Computed values

crystal & symmetry & case & functional & remark & result \\
\hline
AgNi2Au2Sn & Imm2 & - & DFT-HSE06 & - & density of states N(E) averaged over approximately E$_{F}$ ± 0.4 eV 0.481 states/eV per atom; highest zone-center phonon frequency of the computed cell 276.9 1/cm \\
Mn$_{6}$Al$_{2}$GaSi$_{3}$ & Immm, #71 & - & optB88-vdW & - & density of states N(E) averaged over approximately E$_{F}$ ± 0.4 eV 0.642 states/eV per atom; spin polarization P close to the Fermi level -42.63 %; maximum site-projected spin moment 1.979 μ_B \\
Hf2Zr3NbN6 & P-62m & - & DFT-r2SCAN & - & density of states N(E) averaged over approximately E$_{F}$ ± 0.4 eV 0.315 states/eV per atom \\
ZrCoSi & P4/nmm, #129 & - & DFT-r2SCAN & - & density of states N(E) averaged over approximately E$_{F}$ ± 0.4 eV 0.643 states/eV per atom \\
Nb5Co & P2/m & - & HISS & - & density of states N(E) averaged over approximately E$_{F}$ ± 0.4 eV 0.685 states/eV per atom \\
NbV3Ni8 & Immm & +1% biaxial strain in the (001) plane, other dimensions held & DFT-PBEsol & - & density of states N(E) averaged over approximately E$_{F}$ ± 0.4 eV 0.782 states/eV per atom; strain energy per atom 3.976 meV atom⁻¹; mean in-plane stress (negative in compression) 5.288 GPa \\
ordered TaVSi$_{2}$Sb$_{0.5}$P$_{1.5}$ & I4mm, #107 & - & HISS & - & density of states N(E) averaged over approximately E$_{F}$ ± 0.4 eV 0.142 states/eV per atom; energy relative to the composition-weighted average of TaVSi$_{2}$Sb$_{2}$ and TaVSi$_{2}$P$_{2}$ in their P4mm forms 93.67 meV atom⁻¹ \\
ordered Ti$_{4}$FeZn$_{0.5}$Cd$_{0.5}$ & I4/mmm, #139 & -0.75% [001] uniaxial strain & optB88-vdW & - & density of states N(E) averaged over approximately E$_{F}$ ± 0.4 eV 0.812 states/eV per atom \\
NbCoNiSi$_{2}$ & F222, #22 & - & LDA (VWN) & - & density of states N(E) averaged over approximately E$_{F}$ ± 0.4 eV 0.652 states/eV per atom; maximum site-projected spin moment 0.000 μ_B \\
Mg$_{2}$La$_{3}$ScZr$_{2}$O$_{2}$ & Fmmm, #69 & - & DFT-PBEsol & - & density of states N(E) averaged over approximately E$_{F}$ ± 0.4 eV 0.825 states/eV per atom; Hill shear modulus 41.92 GPa; aggregate Young's modulus Y (VRH) 106.8 GPa; highest zone-center phonon frequency of the computed cell 444.1 1/cm; polycrystalline Poisson's ratio ν (Hill average) 0.274; aggregate compressional wave velocity V$_{P}$ 4.900 km s⁻¹ \\
HfMoSn2S8 & C2/m & - & TM & - & density of states N(E) averaged over approximately E$_{F}$ ± 0.4 eV 0.450 states/eV per atom \\
SrZn$_{2}$Pd$_{3}$ & P6/mmm, #191 & - & DFT-PBEsol & - & density of states N(E) averaged over approximately E$_{F}$ ± 0.4 eV 0.322 states/eV per atom; Hill shear modulus 52.63 GPa; aggregate Young's modulus Y (VRH) 135.9 GPa; elastic constant C$_{11}$ 168.5 GPa; elastic constant C$_{12}$ 62.79 GPa; elastic constant C$_{13}$ 78.58 GPa \\
InSb & Cmcm, #63 & - & LDA (VWN) & - & density of states N(E) averaged over approximately E$_{F}$ ± 0.4 eV 0.421 states/eV per atom \\
Y$_{6}$InBiCO & F$\bar{4}$3m, #216 & - & DFT-HSE06 & - & density of states N(E) averaged over approximately E$_{F}$ ± 0.4 eV 0.524 states/eV per atom; Hill shear modulus 51.96 GPa; aggregate Young's modulus Y (VRH) 128.9 GPa; highest zone-center phonon frequency of the computed cell 461.2 1/cm; energy relative to the composition-weighted average of Y$_{6}$InBiO$_{2}$ and Y$_{6}$InBiC$_{2}$ in their Fm$\bar{3}$m forms -26.72 meV atom⁻¹; polycrystalline Poisson's ratio ν (Hill average) 0.240 \\
ordered Ta$_{0.5}$Nb$_{0.5}$S & P$\bar{3}$1m, #162 & - & rSCAN & - & density of states N(E) averaged over approximately E$_{F}$ ± 0.4 eV 0.587 states/eV per atom \\
HfCuAl$_{2}$ & C2/m, #12 & - & DFT-r2SCAN & - & density of states N(E) averaged over approximately E$_{F}$ ± 0.4 eV 0.352 states/eV per atom \\
HfScTa$_{2}$Ga$_{2}$ & Imma, #74 & - & WC & - & density of states N(E) averaged over approximately E$_{F}$ ± 0.4 eV 0.786 states/eV per atom \\
NiMgS$_{2}$ & P$\bar{4}$m2, #115 & - & rVV10 & - & density of states N(E) averaged over approximately E$_{F}$ ± 0.4 eV 0.592 states/eV per atom; highest zone-center phonon frequency of the computed cell 447.5 1/cm \\
Nb6MoW2Pt3 & Immm & - & SG4 & doubtful: the cells may differ in a second way, such as a distortion that only some of them made, so their differences needn't come from the stated change & density of states N(E) averaged over approximately E$_{F}$ ± 0.4 eV 1.000 states/eV per atom \\
ordered Zr$_{2}$Sn$_{0.75}$Ge$_{0.25}$ & I4mm, #107 & - & DFT-HSE06 & - & density of states N(E) averaged over approximately E$_{F}$ ± 0.4 eV 0.630 states/eV per atom; energy relative to the composition-weighted average of Zr$_{2}$Ge and Zr$_{2}$Sn in their P4/nmm forms 15.62 meV atom⁻¹ \\
WRhO$_{4}$ & Cmmm, #65 & - & MGGAC & - & density of states N(E) averaged over approximately E$_{F}$ ± 0.4 eV 0.203 states/eV per atom \\
Fe$_{3}$Pt$_{6}$MnNi$_{2}$ & C2/m, #12 & - & PBEsol+SOC & not the ground state & density of states N(E) averaged over approximately E$_{F}$ ± 0.4 eV 1.012 states/eV per atom; maximum site-projected spin moment 3.394 μ_B; highest atom-resolved orbital moment m$_{L}$ in absolute value 0.068 μ_B \\
WCr$_{2}$O$_{8}$ & P$\bar{3}$m1, #164 & - & DFT-HSE06 & - & density of states N(E) averaged over approximately E$_{F}$ ± 0.4 eV 0.235 states/eV per atom \\
Ta$_{2}$Ru$_{3}$VN$_{6}$ & P$\bar{6}$m2, #187 & - & DFT-HSE06 & - & density of states N(E) averaged over approximately E$_{F}$ ± 0.4 eV 0.512 states/eV per atom \\